Simulation summary

compound, space group, theory, remark, maximum local magnetic moment [Bohr magnetons], magnetization [T], abs(P(EF)) [%], energy by which FM order is favored over the best competing order [meV per magnetic atom]
cubic Ag3Zn4F12, "Im-3, #204", DFT (r2SCAN), the magnetic order is undecided, 0.23, 0.05, 100, 0.0